According to harmonic transition-state theory on optB88-vdW//rev-vdW-DF2, the reaction Ti(CH3CH(CH3)O)2* → Ti(CH3CH(CH3)O)(CH3C(CH3)O)* + H* on Si-terminated C49-TiSi2(021) (axes a < c < b) (remark: the same calculation in rev-vdW-DF2 missed its lab check on barriers; the surface itself rearranges; the barrier may be too low, as DFT didn't follow the whole path; the saddle is mainly another motion than the bond's breaking) has a log10 of the rate constant of the forward reaction in s⁻¹ at 200 °C of 0.3, a log10 of the rate constant of the forward reaction in s⁻¹ at 300 °C of 2.4, a log10 of the rate constant of the forward reaction in s⁻¹ at 400 °C of 3.9 and a 300 °C reverse rate constant per site at unit coverages, log10(k/s⁻¹) of -0.5. According to harmonic transition-state theory on rev-vdW-DF2, the reaction Mo((CH3)3CN)2(C2H5)Cl* → Mo((CH3)3CN)2(C2H4)Cl* + H* on Mo(110) (remark: this method missed its lab check on barriers; a bond is so stretched that an adsorbate may be little more than its pieces) has a log10 of the rate constant of the forward reaction in s⁻¹ at 200 °C of 9.1, a log10 of the rate constant of the forward reaction in s⁻¹ at 300 °C of 9.6 and a log10 of the rate constant of the forward reaction in s⁻¹ at 400 °C of 10.0. At the harmonic transition-state theory on r2SCAN+rVV10//rev-vdW-DF2 level, the reaction HfI* → Hf* + I* on Si-terminated HfSi(210) (axes b < c < a) (remark: the same calculation in rev-vdW-DF2 missed its lab check on barriers) shows a log10 of the rate constant of the forward reaction in s⁻¹ at 200 °C of 0.8, a log10 of the rate constant of the forward reaction in s⁻¹ at 300 °C of 3.0, a log10 of the rate constant of the forward reaction in s⁻¹ at 400 °C of 4.6 and a 300 °C reverse rate constant per site at unit coverages, log10(k/s⁻¹) of 13.1. According to harmonic transition-state theory on RPBE//rev-vdW-DF2, the reaction Hacac* → acac* + H* on Cu(111) (Hacac: acetylacetone (enol), acac: acetylacetonate) (remark: the reactant is unbound in this method, so this means little) has a log10 of the rate constant of the forward reaction in s⁻¹ at 200 °C of -0.7, a log10 of the rate constant of the forward reaction in s⁻¹ at 300 °C of 1.6 and a log10 of the rate constant of the forward reaction in s⁻¹ at 400 °C of 3.3. According to harmonic transition-state theory on RPBE//rev-vdW-DF2, the RuCl(a) → Ru(a) + Cl(a) dissociation step on the Ru(0001) facet has a log10 of the rate constant of the forward reaction in s⁻¹ at 200 °C of 4.1, a log10 of the rate constant of the forward reaction in s⁻¹ at 300 °C of 5.5, a log10 of the rate constant of the forward reaction in s⁻¹ at 400 °C of 6.5 and a 300 °C reverse rate constant per site at unit coverages, log10(k/s⁻¹) of 8.0. At the harmonic transition-state theory on optB88-vdW//rev-vdW-DF2 level, the reaction Rh(C2H4)(Cp)* → Rh(C2H4)* + (Cp)* on Rh(211) (remark: the same calculation in rev-vdW-DF2 missed its lab check on barriers; no saddle, as the path falls straight to the products) shows a log10 of the rate constant of the forward reaction in s⁻¹ at 200 °C of 12.5, a log10 of the rate constant of the forward reaction in s⁻¹ at 300 °C of 12.6, a log10 of the rate constant of the forward reaction in s⁻¹ at 400 °C of 12.6 and a 300 °C reverse rate constant per site at unit coverages, log10(k/s⁻¹) of 6.3. At the harmonic transition-state theory on optB88-vdW//rev-vdW-DF2 level, the surface reaction CH3CH(CH3)NC(CH3)NC(CH2)CH3_ads → CH3CH(CH3)NC(CH3)N_ads + CH3CCH2_ads at the Al-terminated (001) surface of θ-CuAl2 (remark: the same calculation in rev-vdW-DF2 missed its lab check on barriers) shows a log10 of the rate constant of the forward reaction in s⁻¹ at 200 °C of 4.6, a log10 of the rate constant of the forward reaction in s⁻¹ at 300 °C of 6.3, a log10 of the rate constant of the forward reaction in s⁻¹ at 400 °C of 7.4 and a 300 °C reverse rate constant per site at unit coverages, log10(k/s⁻¹) of -5.5. According to harmonic transition-state theory on rev-vdW-DF2, the reaction Sc(acac)3* → Sc(acac)2* + acac* on Al/Sc-terminated Al3Sc(111) (acac: acetylacetonate) (remark: this method missed its lab check on barriers; DFT didn't follow the whole path) has a log10 of the rate constant of the forward reaction in s⁻¹ at 200 °C of 7.2, a log10 of the rate constant of the forward reaction in s⁻¹ at 300 °C of 8.2, a log10 of the rate constant of the forward reaction in s⁻¹ at 400 °C of 8.9, a 300 °C reverse rate constant per site at unit coverages, log10(k/s⁻¹) of 8.0 and a log₁₀ of the surface reaction probability per collision from the gas phase at 300 °C of 0.0. At the harmonic transition-state theory on r2SCAN+rVV10//rev-vdW-DF2 level, the elementary step IrO(CHD)* → IrO* + CHD* over Ir(211) (chd: 1,3-cyclohexadiene) (remark: the same calculation in rev-vdW-DF2 missed its lab check on barriers; DFT didn't follow the whole path) shows a log10 of the rate constant of the forward reaction in s⁻¹ at 200 °C of 12.0, a log10 of the rate constant of the forward reaction in s⁻¹ at 300 °C of 12.1, a log10 of the rate constant of the forward reaction in s⁻¹ at 400 °C of 12.2 and a 300 °C reverse rate constant per site at unit coverages, log10(k/s⁻¹) of 1.2. At the harmonic transition-state theory on r2SCAN+rVV10//rev-vdW-DF2 level, the TaF5* + AlH2* → TaF4* + AlH2F* step on the (110) surface of Al3Ta with Al termination (remark: the same calculation in rev-vdW-DF2 missed its lab check on barriers) shows a log10 of the forward rate constant in s⁻¹ at 200 °C, per site at unit coverages of 11.8, a log10 of the forward rate constant in s⁻¹ at 300 °C, per site at unit coverages of 12.0, a log10 of the forward rate constant in s⁻¹ at 400 °C, per site at unit coverages of 12.1 and a 300 °C reverse rate constant per site at unit coverages, log10(k/s⁻¹) of 5.2. At the harmonic transition-state theory on optB88-vdW//rev-vdW-DF2 level, SiH2N(CH3)2(ads) → N(CH3)2(ads) + SiH2(ads) on TaSi2(10-12) with Si termination (remark: the same calculation in rev-vdW-DF2 missed its lab check on barriers; the barrier may be too low, as DFT didn't follow the whole path) shows a log10 of the rate constant of the forward reaction in s⁻¹ at 200 °C of 7.0, a log10 of the rate constant of the forward reaction in s⁻¹ at 300 °C of 8.0, a log10 of the rate constant of the forward reaction in s⁻¹ at 400 °C of 8.8 and a 300 °C reverse rate constant per site at unit coverages, log10(k/s⁻¹) of 8.0. At the harmonic transition-state theory on optB88-vdW//rev-vdW-DF2 level, H loss from adsorbed PH2 to give PH* and H* on β-Mo2N(001) with Mo/N termination (remark: the same calculation in rev-vdW-DF2 missed its lab check on barriers; the saddle is mainly another motion than the bond's breaking) shows a log10 of the rate constant of the forward reaction in s⁻¹ at 200 °C of 12.3, a log10 of the rate constant of the forward reaction in s⁻¹ at 300 °C of 12.4 and a log10 of the rate constant of the forward reaction in s⁻¹ at 400 °C of 12.4. At the harmonic transition-state theory on rev-vdW-DF2 level, the surface reaction SiCl₂CH₃* → SiClCH₃* + Cl* on the Ni-terminated δ-Ni₂Si(100) surface (axes b < a < c) (remark: this method missed its lab check on barriers) shows a log10 of the rate constant of the forward reaction in s⁻¹ at 200 °C of 10.0, a log10 of the rate constant of the forward reaction in s⁻¹ at 300 °C of 10.5, a log10 of the rate constant of the forward reaction in s⁻¹ at 400 °C of 10.8 and a 300 °C reverse rate constant per site at unit coverages, log10(k/s⁻¹) of 9.8. At the harmonic transition-state theory on rev-vdW-DF2 level, SiHCH3(ads) → CH3(ads) + SiH(ads) on NbSi2(10-12) with Si termination (remark: this method missed its lab check on barriers) shows a log10 of the rate constant of the forward reaction in s⁻¹ at 200 °C of 0.9, a log10 of the rate constant of the forward reaction in s⁻¹ at 300 °C of 3.0, a log10 of the rate constant of the forward reaction in s⁻¹ at 400 °C of 4.5 and a 300 °C reverse rate constant per site at unit coverages, log10(k/s⁻¹) of 2.3. At the harmonic transition-state theory on RPBE//rev-vdW-DF2 level, CH3N(C)CH2CH2N(CH2)CH3* dissociation to CH3N(C)CH2CH2N(CH)CH3* + H* on the NiAl(110) surface exposing both Al and Ni shows a log10 of the rate constant of the forward reaction in s⁻¹ at 200 °C of 4.3, a log10 of the rate constant of the forward reaction in s⁻¹ at 300 °C of 5.8, a log10 of the rate constant of the forward reaction in s⁻¹ at 400 °C of 6.8 and a 300 °C reverse rate constant per site at unit coverages, log10(k/s⁻¹) of 7.5. At the harmonic transition-state theory on RPBE//rev-vdW-DF2 level, the reaction SiH2I2* → SiH2I* + I* on Si-terminated PtSi(011) (axes b < a < c) precovered with 3.8 CH2CHCH2 per nm² (supercell area of 1.58 nm²) (remark: the barrier may be too high, as the path starts above the reactants' lowest state; the reactant is unbound in this method, so this means little) shows a log10 of the rate constant of the forward reaction in s⁻¹ at 200 °C of 0.1, a log10 of the rate constant of the forward reaction in s⁻¹ at 300 °C of 2.3 and a log10 of the rate constant of the forward reaction in s⁻¹ at 400 °C of 3.8. At the harmonic transition-state theory on RPBE//rev-vdW-DF2 level, CH3NHCH2(a) → CH3NHCH(a) + H(a) on the W(110) facet shows a log10 of the rate constant of the forward reaction in s⁻¹ at 200 °C of 8.6, a log10 of the rate constant of the forward reaction in s⁻¹ at 300 °C of 9.4, a log10 of the rate constant of the forward reaction in s⁻¹ at 400 °C of 10.0 and a 300 °C reverse rate constant per site at unit coverages, log10(k/s⁻¹) of 4.6. According to harmonic transition-state theory on RPBE//rev-vdW-DF2, the C2H5_ads → C2H4_ads + H_ads step on the Ru/Si-terminated surface of CsCl-type RuSi(110) has a log10 of the rate constant of the forward reaction in s⁻¹ at 200 °C of 2.6, a log10 of the rate constant of the forward reaction in s⁻¹ at 300 °C of 4.3, a log10 of the rate constant of the forward reaction in s⁻¹ at 400 °C of 5.6 and a 300 °C reverse rate constant per site at unit coverages, log10(k/s⁻¹) of 5.5. According to harmonic transition-state theory on r2SCAN+rVV10//rev-vdW-DF2, the reaction SiHOCH(CH2N(CH3)2)(CH3)* → dmap* + SiH* on Ni/Si-terminated NiSi(010) (axes b < a < c) (dmap: 1-dimethylamino-2-propoxide) (remark: the same calculation in rev-vdW-DF2 missed its lab check on barriers) has a log10 of the rate constant of the forward reaction in s⁻¹ at 200 °C of 11.7, a log10 of the rate constant of the forward reaction in s⁻¹ at 300 °C of 11.8, a log10 of the rate constant of the forward reaction in s⁻¹ at 400 °C of 11.9 and a 300 °C reverse rate constant per site at unit coverages, log10(k/s⁻¹) of 7.3. At the harmonic transition-state theory on r2SCAN+rVV10//rev-vdW-DF2 level, CH3OH* dissociation to CH2OH* + H* on the CoSi(100) surface exposing both Co and Si (remark: the same calculation in rev-vdW-DF2 missed its lab check on barriers; the slab's lower magnetic state isn't used) shows a log10 of the rate constant of the forward reaction in s⁻¹ at 200 °C of 3.1, a log10 of the rate constant of the forward reaction in s⁻¹ at 300 °C of 4.8, a log10 of the rate constant of the forward reaction in s⁻¹ at 400 °C of 6.0, a 300 °C reverse rate constant per site at unit coverages, log10(k/s⁻¹) of 7.8 and a log₁₀ of the surface reaction probability per collision from the gas phase at 300 °C of -3.3. At the harmonic transition-state theory on optB88-vdW//rev-vdW-DF2 level, the reaction CH3C(CH3)O* → CH3C(CH2)O* + H* on N/Ti-terminated TiN(100) (remark: the same calculation in rev-vdW-DF2 missed its lab check on barriers) shows a log10 of the rate constant of the forward reaction in s⁻¹ at 200 °C of 3.2, a log10 of the rate constant of the forward reaction in s⁻¹ at 300 °C of 5.1, a log10 of the rate constant of the forward reaction in s⁻¹ at 400 °C of 6.4, a 300 °C reverse rate constant per site at unit coverages, log10(k/s⁻¹) of 3.7 and a log₁₀ of the surface reaction probability per collision from the gas phase at 300 °C of -3.7. According to harmonic transition-state theory on rev-vdW-DF2, MoI2* dissociation to MoI* + I* over the hexagonal MoSi2(10-11) surface with Si termination (remark: this method missed its lab check on barriers; the surface itself rearranges) has a log10 of the rate constant of the forward reaction in s⁻¹ at 200 °C of 9.6, a log10 of the rate constant of the forward reaction in s⁻¹ at 300 °C of 10.1, a log10 of the rate constant of the forward reaction in s⁻¹ at 400 °C of 10.4 and a 300 °C reverse rate constant per site at unit coverages, log10(k/s⁻¹) of 8.3. According to harmonic transition-state theory on r2SCAN+rVV10//rev-vdW-DF2, the surface reaction cyclo[CCCH2CHCHCHCHCH](ads) → cyclo[CCCH2CHCHCCHCH](ads) + H(ads) on IrAl(110) with mixed Al/Ir termination (remark: the same calculation in rev-vdW-DF2 missed its lab check on barriers) has a log10 of the rate constant of the forward reaction in s⁻¹ at 200 °C of 0.6, a log10 of the rate constant of the forward reaction in s⁻¹ at 300 °C of 2.8, a log10 of the rate constant of the forward reaction in s⁻¹ at 400 °C of 4.4 and a 300 °C reverse rate constant per site at unit coverages, log10(k/s⁻¹) of 2.4. At the harmonic transition-state theory on rev-vdW-DF2 level, the reaction Ni(cyclo[C(CHCH3)CHCHCHCH])(EtCp)* → Ni(EtCp)* + cyclo[C(CHCH3)CHCHCHCH]* on Si-terminated NiSi2(111) (remark: this method missed its lab check on barriers) shows a log10 of the rate constant of the forward reaction in s⁻¹ at 200 °C of 11.0, a log10 of the rate constant of the forward reaction in s⁻¹ at 300 °C of 11.3, a log10 of the rate constant of the forward reaction in s⁻¹ at 400 °C of 11.5 and a 300 °C reverse rate constant per site at unit coverages, log10(k/s⁻¹) of -5.1. At the harmonic transition-state theory on r2SCAN+rVV10//rev-vdW-DF2 level, CH3N* → CH2N* + H* on the Al-terminated Al3Ti(110) surface (remark: the same calculation in rev-vdW-DF2 missed its lab check on barriers) shows a log10 of the rate constant of the forward reaction in s⁻¹ at 200 °C of 2.1, a log10 of the rate constant of the forward reaction in s⁻¹ at 300 °C of 3.9, a log10 of the rate constant of the forward reaction in s⁻¹ at 400 °C of 5.3 and a 300 °C reverse rate constant per site at unit coverages, log10(k/s⁻¹) of 8.1. According to harmonic transition-state theory on r2SCAN+rVV10//rev-vdW-DF2, the reaction Al(CH3CH(CH2)CH3)2Cl* → Al(CH3CH(CH2)CH3)Cl* + CH3CH(CH2)CH3* on Al/Rh-terminated RhAl(110) (remark: the same calculation in rev-vdW-DF2 missed its lab check on barriers; an adsorbate has partly split) has a log10 of the rate constant of the forward reaction in s⁻¹ at 200 °C of 6.3, a log10 of the rate constant of the forward reaction in s⁻¹ at 300 °C of 7.5 and a log10 of the rate constant of the forward reaction in s⁻¹ at 400 °C of 8.3. According to harmonic transition-state theory on RPBE//rev-vdW-DF2, Al(C2H5)3* + CoCl2* → Al(C2H5)3Cl* + CoCl* on CoAl(110) (Al/Co termination) (remark: only an estimate, as no saddle converged) has a log10 of the forward rate constant in s⁻¹ at 200 °C, per site at unit coverages of 11.2, a log10 of the forward rate constant in s⁻¹ at 300 °C, per site at unit coverages of 11.3 and a log10 of the forward rate constant in s⁻¹ at 400 °C, per site at unit coverages of 11.4. According to harmonic transition-state theory on rev-vdW-DF2, the reaction CH2C* → CH2* + C* on Si-terminated ZrSi2(021) (axes c < a < b) (remark: this method missed its lab check on barriers) has a log10 of the rate constant of the forward reaction in s⁻¹ at 200 °C of -1.6, a log10 of the rate constant of the forward reaction in s⁻¹ at 300 °C of 0.9, a log10 of the rate constant of the forward reaction in s⁻¹ at 400 °C of 2.7 and a 300 °C reverse rate constant per site at unit coverages, log10(k/s⁻¹) of -2.6. At the harmonic transition-state theory on RPBE//rev-vdW-DF2 level, the reaction AlH3(N(CH3)3)* → AlH3* + N(CH3)3* on Al-terminated γ-TiAl(110) shows a log10 of the rate constant of the forward reaction in s⁻¹ at 200 °C of 4.8, a log10 of the rate constant of the forward reaction in s⁻¹ at 300 °C of 6.3, a log10 of the rate constant of the forward reaction in s⁻¹ at 400 °C of 7.3, a 300 °C reverse rate constant per site at unit coverages, log10(k/s⁻¹) of 7.4 and a log₁₀ of the surface reaction probability per collision from the gas phase at 300 °C of -2.9. At the harmonic transition-state theory on RPBE//rev-vdW-DF2 level, the elementary step SiH2SiH2_ads → 2 SiH2_ads at the Si-terminated tetragonal WSi2(112) surface shows a log10 of the rate constant of the forward reaction in s⁻¹ at 200 °C of 2.1, a log10 of the rate constant of the forward reaction in s⁻¹ at 300 °C of 4.0, a log10 of the rate constant of the forward reaction in s⁻¹ at 400 °C of 5.3 and a 300 °C reverse rate constant per site at unit coverages, log10(k/s⁻¹) of 5.1. At the harmonic transition-state theory on optB88-vdW//rev-vdW-DF2 level, the reaction IrH(PF3)2* → Ir(PF3)2* + H* on Si-terminated IrSi(011) (axes b < a < c) (remark: the same calculation in rev-vdW-DF2 missed its lab check on barriers) shows a log10 of the rate constant of the forward reaction in s⁻¹ at 200 °C of 8.8, a log10 of the rate constant of the forward reaction in s⁻¹ at 300 °C of 9.6, a log10 of the rate constant of the forward reaction in s⁻¹ at 400 °C of 10.1 and a 300 °C reverse rate constant per site at unit coverages, log10(k/s⁻¹) of 8.5.